First-principles data

formula  space group  case  method  remark  result
amorphous InGaZnO4 of low density (5.53 g/cm³)  -  In atom (neighbours O at 2.09, 2.15, 2.16 and 2.16 Å; nearest metal Zn at 2.91 Å; 1.85 Å from the defect) with the most spin in its sphere at an O vacancy (charge +1; the missing O was bonded to 3 In and 1 Zn; nearest metals In at 1.9 Å, Zn at 2.2 Å, In at 2.5 Å, In at 2.8 Å and In at 2.9 Å)  HSE06 on r²SCAN geometries  not checked against measurements; a learned potential made the glass; this method's Ga and In couplings were 30 to 70% too small in two measured radicals; the isotropic part lacks core polarization; this form is never the stable one in HSE06  ¹¹⁵In isotropic hyperfine coupling constant 2640 MHz; ¹¹⁵In hyperfine interaction along the principal axis of weakest coupling 2565 MHz; ¹¹⁵In A-tensor principal value (middle by absolute value) 2569 MHz; principal hyperfine parameter A$_{ii}$ of ¹¹⁵In (largest in magnitude) 2787 MHz
4H-CSi  -  complex formed by a N interstitial defect and a N interstitial defect, 4H polytype, charge +1, spin 1/2, about C1 symmetry, nucleus: Si with 2 N at 1.67 to 1.73 Å and 3 C at 1.79 to 2.24 Å, 1.67 Å from the atom with the most spin  r²SCAN on HSE06 geometries  this charge is never the stable one; the isotropic part lacks core polarization  isotropic hyperfine constant a(²⁹Si) 22.8 MHz; A$_{dip}$(²⁹Si) (A∥ = A$_{iso}$ + 2A_dip) -1.00 MHz
the reaction Ru(C2H5)(CO)* → Ru(C2H5)* + CO* on Ru(10-11)  -  -  rev-vdW-DF2  -  TS Ru···C distance (bond cleavage) 2.53 angstrom; ν‡ (magnitude of the imaginary frequency, fixed slab) 69 cm^-1; Bader charge on the adsorbate in the transition state (net) -0.35 e; zero-point energy correction to the forward activation energy 0.01 eV
amorphous Al2O3 with 7.2 F per nm²  -  surface F atom (bonded to Al, and to In of the adsorbate; 0.1 Å below the adsorbate-free surface's top heavy atom; one of 2 alike) beside reacted InMe3 (split into C2H6In (on F) and CH3 (on Al)), coverage 0.90 per nm²  r²SCAN+rVV10  one small patch, and a learned potential made the glass; the surface is metastable, as it has a lower form; other products may be lower  bond distance R(F–Al) 1.73 angstrom; F–In bond length to the adsorbate 2.20 angstrom
amorphous In-Ga-Zn oxide (In:Ga:Zn = 4:2:3)  -  O atom (bonded to 3 In and 1 Zn at 1.95 to 2.28 Å), defect-free, quenched sample 3  r2SCAN meta-GGA  such values missed their lab check; a learned potential made the glass  nuclear quadrupole coupling constant C_Q of ¹⁷O -2.16 MHz; η (EFG) 0.68
ordered Sc$_{0.125}$Al$_{0.875}$N  Cm  P substituting for N, atomically ordered alloy, substitution at the 2a Wyckoff site, 4 neighbouring Al atoms, average site–Al distance 1.94 Å  r2SCAN meta-GGA  -  nearest-neighbour P–N distance, charge state +6 1.68 angstrom; magnitude of the P displacement from its lattice site for defect charge +6 1.60 angstrom; nearest-neighbour P–Al distance, charge state +1 2.25 angstrom; magnitude of the P displacement from its lattice site for defect charge +1 0.07 angstrom
reaction iPr-amd* → CH3CH(CH2)NC(CH3)NCH(CH3)CH3* + H* on Co(0001)  -  iPr-amd: N,N'-diisopropylacetamidinate  optB88-vdW//rev-vdW-DF2  the same calculation in rev-vdW-DF2 missed its lab check  E$_{a}$ from the adsorbed reactant 0.94 eV
gaseous [GaF3]2  -  name: gallium trifluoride dimer  binary-encounter-Bethe (BEB) theory on Hartree-Fock orbitals with an ωB97M-V threshold  its ionization threshold is unsure  σ$_{max}$ (total electron-impact ionization) 10.0 Å²
cubic O$_{3}$SrTi  -  Mo substituting for Ti  r²SCAN with HSE06 band edges + a polaron self-interaction correction  a charge may not be stable; such peaks were too low in GaN  PL band maximum ħω_max for radiative capture of a VBM hole in charge state +1 1.78 eV
amorphous Si$_{40}$C$_{44}$H$_{60}$ (SiC:H, [H] = 42 at.%)  -  one CO molecule, lowest-energy site in one cell, centered 2.28 Å from the nearest atom of the pristine glass, shortest contact C–H 2.24 Å  PBE0-D3(BJ) on r²SCAN+rVV10 geometries  not checked against measurements; the glass is a bond-switching model; for the intact gas, which may also react with the glass  energy of solution from the gas phase (negative if energetically favourable) -0.05 eV
the reaction Ir(CH2CHCH2)(CO)3* + O* → Ir(CH2CCH2)(CO)3* + OH* on Ir(111)  -  -  RPBE//rev-vdW-DF2  this method puts whole depositions too far uphill; a bond is so stretched that an adsorbate may be little more than its pieces; a ligand is bound by another atom than usual  reaction energy with each species adsorbed separately 0.02 eV
SiCl$_{2}$F$_{2}$(ads) → SiCl$_{2}$F(ads) + F(ads) on Si-terminated Mo$_{3}$Si(110)  -  -  r²SCAN+rVV10//rev-vdW-DF2  the same calculation in rev-vdW-DF2 missed its lab check; DFT didn't follow the whole path  E$_{a}$ from the adsorbed reactant 0.34 eV; transition-state energy referenced to the vapor-phase reactant -0.05 eV